* TaWMoN₃ in R3, Nb_W, +0.75% biaxial strain in the (0001) plane, 1/4 doping: DFT (PBE) lattice constant a 5.068 Å, cell length c 8.587 Å, mean dopant-site bond length (CN = 6) 2.231 Å, atomic volume change ΔΩ/Ω_0 0.117 %